First-principles data

According to PBEsol+D3(BJ), the point defect Cu_Si (q = 0) (site 1 of 2) in rhombohedral CuGaSi₂O₆ (R3) (40-atom host supercell, chemical potentials taken from the elemental phases) (remark: doubtful: it includes the strain energy of another functional's geometry) has a formation energy of 5.05 eV.
According to r²SCAN, the point defect Vac_Br (q = 0) (next to 3 V) in monoclinic V₂MnBr₆ (C2/m) (27-atom host supercell, chemical potentials taken from the elemental phases) (remark: not the ground state; doubtful: it includes the strain energy of another functional's geometry) has a formation energy of 3.90 eV.
At the GGA-PBEsol level, the point defect Cᵢ (q = 0) in hexagonal TiCrIr₆ (P6̄m2) (24-atom host supercell, chemical potentials taken from the elemental phases) shows a formation energy of 1.93 eV.
At the GGA-PBEsol level, the point defect V_Ir (q = 0) in tetragonal IrIn₅ (I4/mcm) (Ir-rich environment, 24 atoms per supercell) (remark: doubtful) shows a formation energy of 1.10 eV.
At the r²SCAN level, a neutral Al vacancy (site 2 of 2) in GaAlSb2 (R3m) (32-atom cell, from the pure elements) (remark: doubtful) shows a formation energy of 2.68 eV.
At the HSE level, the point defect V_Si (q = 0) (site 2 of 2) in tetragonal ZrTiPt₂Si₂ (P4̄m2) (48-atom host supercell, chemical potentials taken from the elemental phases) shows a formation energy of 4.47 eV.
According to PET-OMat-S (machine-learned potential), a neutral Al interstitial in Sc2AgAl2 (P4/mbm) (30-atom cell, from the pure elements) has a formation energy of -0.24 eV.
According to PET-OMat-S (machine-learned potential), a neutral Cu vacancy in TaIr2Cu (P4/mmm) (32-atom cell, from the pure elements) has a formation energy of 1.86 eV.
According to GGA-PBEsol, the point defect Ru_La (q = 0) in rhombohedral La₂Ru₃Co (R3̄m) (24-atom host supercell, chemical potentials taken from the elemental phases) has a formation energy of 2.71 eV.
At the HSE level, the point defect V_Ti (q = 0) (next to 2 C and 4 N) in tetragonal Ti₂NbC₂N (I4mm) (30-atom host supercell, chemical potentials taken from the elemental phases) (remark: doubtful: it includes the strain energy of another functional's geometry) shows a formation energy of 4.48 eV.
At the HSE level, the point defect V_Ba (q = 0) in tetragonal Ba₂LaCo₂TaO₈ (P4/mmm) (28-atom host supercell, chemical potentials taken from the elemental phases) (remark: doubtful: it includes the strain energy of another functional's geometry) shows a formation energy of 6.77 eV.
According to GGA-PBEsol, the point defect V_Te (q = 0) (next to 3 Cd and 1 Pb) in orthorhombic PbCd₂Te₃ (Pmn2₁) (24-atom host supercell, chemical potentials taken from the elemental phases) has a formation energy of 2.42 eV.